First-principles data

Ga3SbN3As (P3m1), in the unit cell of Ga3AlN3As / HSE / average DOS within approximately ±0.2 eV of the Fermi level: 0.144 states/eV per atom